Calculated properties

Q: What does BLYP give for Na8Tl2Cl7FBr2 (space group Pm) (remark: doubtful: it includes the strain energy of another functional's geometry)?
A: The enthalpy of mixing ΔH$_{mix}$ from the R$\bar{3}$m end members Na$_{4}$TlCl$_{4}$Br and Na$_{4}$TlF$_{4}$Br is 12.88 meV/atom.